Simulation summary

| formula | symmetry | system | method | remark | result |
|---|---|---|---|---|---|
| Cu2In2SiS6 | Cc | - | AMSET without the carriers' screening of phonons (r2SCAN's bands fitted to HSE06's, with spin-orbit coupling) | - | hole mobility at 600 K (AMSET) 2 cm² V⁻¹ s⁻¹; maximum p-type power factor at 600 K from AMSET 5.4 μW/(cm K²); S (AMSET, p = 10¹⁹ cm⁻³, T = 600 K) 520 uV/K; ZT_max (p-type, T = 600 K, κph assumed) 0.27; AMSET-calculated p-type mobility at 600 K along the axis with the second-highest mobility 2 cm² V⁻¹ s⁻¹; 1/τ_POP (holes, pure crystal, 600 K) 353.5 per ps |
| Li3Zn | Fm-3m | - | r2SCAN, intrinsic part, bands filled at 300 K | - | r²SCAN intrinsic SHC for a spin current polarized along its flow direction 0 ħ/e S/cm; r2SCAN SHC 9 ħ/e S/cm |
| FeIr | Pm-3m | - | DFT-r2SCAN | - | theoretical density 15.41 g/cm³; E_hull (compound itself excluded from the hull) -56 meV/atom; cohesion energy 6.09 eV atom⁻¹; density of states at the Fermi energy 0.24 per eV per atom |
| Ca2HgSe3 | Cc | - | r2SCAN+rVV10 | - | shear modulus 5 GPa; E 15 GPa |
| TiCd | P4/nmm | - | DFT-PBEsol | - | E_f -0.08 eV atom⁻¹ |
| cubic barium metastannate | - | - | a photodiode's simulation (drift-diffusion, with HSE06's gap and AMSET on r2SCAN's bands) | - | photodiode cut-off frequency 15.63 GHz; η × f_3dB 15.63 GHz; J_sat 2686.2 A/cm²; quantum efficiency η at λ = 266 nm 100 % |
| MgZn2Se3 | Cc | - | DFT-r2SCAN | - | shear modulus 25 GPa; E 65 GPa |
| Mg2VRh5B2 | P4/mbm | - | DFT-PBEsol | the magnetic order is undecided | maximum local magnetic moment 0.38 Bohr magnetons; saturation magnetization 0.00 T; abs(P(EF)) 0.00 %; energy by which FM order is favored over the best competing order -2 meV per magnetic atom |
| Co2Be3 | Cmcm | (041) facet | DFT-r2SCAN | - | surface energy 2.46 J/m² |
| indium titanate | Pnma | - | DFT-r2SCAN | - | volume 11.9 Å³/atom |
| CaMn2Bi2 | P-3m1 | gap: own, wavelength: 365, period: 100, width: 30, height: 150 | r2SCAN, with independent particles | - | film n at 365 nm 2.96; film k at 365 nm 2.28 |
| Cu2BeGeTe4 | I-4 | temperature: 300 | DFT-HSE06 | - | largest principal value of the lattice thermal conductivity tensor at 300 K (HSE06, phonon BTE) 9.82 W/mK; directionally averaged lattice thermal conductivity κL of the isotopically pure crystal at 300 K from the HSE06 phonon BTE 10.03 W/mK; relative contribution of four-phonon processes to the scattering of heat-carrying modes at 300 K, from the Boltzmann transport equation with HSE06 13.6 %; HSE06 BTE mean free path Λ50 at 50% thermal conductivity accumulation at 300 K 151.5 nm; HSE06 lattice thermal conductivity in the a direction at 300 K from the phonon BTE 9.78 W/mK; HSE06 phonon thermal conductivity in the b direction at 300 K from Boltzmann transport theory 9.78 W/mK |
| Ag2ReCl6 | R-3 | - | DFT-HSE06 | - | theoretical minimum direct band gap 2.68 eV; bandgap calculated with spin–orbit coupling (SOC) 2.39 eV |
| MgCdSn2P4 | I-4 | - | HSE06+D3 | - | net magnetization 0.00 μB per atom |
| Sc2CuAl3 | R-3m | - | DFT-r2SCAN | - | electron-phonon resistivity at 300 K 15.7 micro-ohm cm |
| hexagonal MnNiGa | P6_3/mmc | - | DFT-r2SCAN | - | volume 13.0 Å³/atom |
| Ca3AuGe3 | Pmmn | - | DFT-r2SCAN | - | E_f -0.71 eV atom⁻¹ |
| Li4Co3Fe(PO4)4 | Pm | - | r2SCAN+U | - | bulk modulus K 102 GPa |
| Y6Ag2In | Immm | - | DFT-r2SCAN | - | bulk modulus K 54 GPa |
| Ta5Se4 | I4/m | - | DFT-r2SCAN | - | theoretical density 12.16 g/cm³; E_hull (compound itself excluded from the hull) 133 meV/atom; cohesion energy 6.10 eV atom⁻¹; density of states at the Fermi energy 0.47 per eV per atom |
| double perovskite Sr2InOsO6 | - | - | DFT-HSE06 | - | theoretical minimum direct band gap 2.54 eV |
| Ag2InBSe4 | I-4 | (102) facet | DFT-r2SCAN | - | surface energy 0.32 J/m² |
| Y2MgTe4 | Fd-3m | - | r2SCAN+rVV10 | - | E_f -1.49 eV atom⁻¹ |
| strontium metasilicate | C2/c | temperature: 300 | Boltzmann equation in PET-MAD, on a structure that the potential relaxed and DFT didn't | - | off-diagonal fraction κOD/κL at 300 K (phonon Boltzmann transport, MLFF) 13.23 %; fractional four-phonon scattering rate Γ4/Γ_tot of heat-carrying phonons at 300 K from the Boltzmann transport equation (BTE) using an ML interatomic potential 7.2 %; MLIP-BTE mean free path Λ50 at 50% thermal conductivity accumulation at 300 K 19.7 nm; κL along a at 300 K (MLIP, BTE) 2.42 W/mK; κph,b (300 K, MLIP + BTE) 2.42 W/mK; phonon thermal conductivity along the c axis at 300 K from the BTE with an ML potential 2.68 W/mK |